Calculated properties

1. HfInTe₂ (hafnium indium telluride) [R3̄m]: DFT-PBEsol ρλ along the c-axis 32.58 10⁻¹⁶ Ω m²